1. LiF (lithium fluoride) in R3m, No. 160: r²SCAN largest coupling of a longitudinal thickness vibration 18.2 %, largest longitudinal piezoelectric strain coefficient 19.2 pC/N, largest longitudinal piezoelectric stress coefficient 0.85 C/m², largest transverse coefficient e31,f of a clamped film 0.81 C/m², largest longitudinal piezoelectric voltage coefficient 307.6 mV m/N, largest harvesting figure e31,f²/ε 13.6 GPa
2. Nd3NbO7 (neodymium niobium oxide) in C2221, No. 20: r²SCAN shear modulus 74 GPa, Young's modulus 188 GPa
3. Cd3IBr5 in Pmn21, No. 31: HSE06+D3 energy of formation -0.91 eV/atom
4. cubic LaH2: phonons alone in r2SCAN, at 300 K mean free path of electrons at 300 K in r2SCAN 8.3 nm
5. SrMgPF in P4/nmm, No. 129: HSE computed band gap 2.47 eV
6. LuTiNbO6 (lutetium titanium niobium oxide) in P3, No. 143: r²SCAN density 6.28 g/cm³, energy above competing phases 46 meV/atom, cohesive energy 6.96 eV/atom
7. Y-Rh compound Y3Rh in Pnma, No. 62: r²SCAN largest atomic moment 0.05 μB, magnetisation 0.06 T, size of the spin polarisation at Fermi level 5 %, lead of parallel spins over the best other order 8 meV per magnetic atom
8. MgIrB (magnesium iridium boride) in P6222, No. 180: r²SCAN volume 12.9 Å³/atom
9. LiBiSe2 (lithium bismuth selenide) in P3m1, No. 156: r²SCAN density 5.84 g/cm³, energy above competing phases 8 meV/atom, cohesive energy 3.04 eV/atom
10. Y2Cu2SnSi (yttrium copper tin silicide) in P3m1, No. 156: r²SCAN volume 19.9 Å³/atom
11. Ti3Te4 in P63/m: r2SCAN+rVV10 largest atomic moment 0.83 μB, magnetisation 0.03 T, size of the spin polarisation at Fermi level 30 %, lead of parallel spins over the best other order -36 meV per magnetic atom
12. SrLaCrS4 (strontium lanthanum chromium sulfide) in I4mm, No. 107: r2SCAN+rVV10 density-of-states mass of the electrons 1.12 mₑ, electron mass in the lightest direction 0.32 mₑ, electrons' distance to the next band at their edge 0.75 eV, density-of-states mass of the holes 5.98 mₑ, hole mass in the lightest direction 1.23 mₑ, hole mass in the heaviest direction 5.65 mₑ